Simulation summary

Q: What does hybrid DFT (HSE06) give for HfGeTe$_{4}$ in Cmc2$_{1}$?
A: The calculated E$_{g}$ (direct) is 0.87 eV.

Task: estimate the hybrid DFT (HSE06) result for K2LiYBi2 in P-4m2.
Answer: calculated E$_{g}$ (direct) 1.82 eV